Computed values

Compound	System	Method	Result
hydrogen interstitial in the subsurface region of Mo3Si(110) (Si-terminated)	7 H* per cell, areal density 10.3 nm⁻², weakest-binding one moved to its minimum-energy site in the first 2.15 Å under the surface, other H* staying adsorbed	rev-vdW-DF2	z(H) − z(top atoms of clean surface) -1.21 Å; r(H–nearest Mo) 1.87 Å; shortest distance from this hydrogen atom to another hydrogen atom of the layer 2.65 Å; AIM atomic charge q_H -0.42 e
interstitial H atom in the subsurface layers of the Si/Ti-terminated TiSi(210) slab	axes b < c < a, the most weakly bound atom of an adsorbed layer of 10.3 H atoms/nm² (10 per cell), with the others left on the surface, most stable site 2.15 to 4.3 Å deep	rev-vdW-DF2	z(H) − z(top atoms of clean surface) -4.15 Å; r(H–nearest Ti) 1.95 Å; shortest distance from this hydrogen atom to another hydrogen atom of the layer 4.66 Å; AIM atomic charge q_H -0.52 e
activated complex for hydrogen diffusion into the silicon-terminated (021) face of ZrSi2	axes c < a < b, the most weakly bound atom of an adsorbed layer of 9.8 H atoms/nm² (6 per cell), with the others left on the surface, between its most stable site up to 2.58 Å deep and that 2.58 to 5.16 Å deep	rev-vdW-DF2	z(H) − z(top atoms of clean surface) -3.39 Å; r(H–nearest Si) 1.67 Å; r(H–nearest Zr) 2.01 Å; shortest distance from this hydrogen atom to another hydrogen atom of the layer 4.67 Å; AIM atomic charge q_H -0.53 e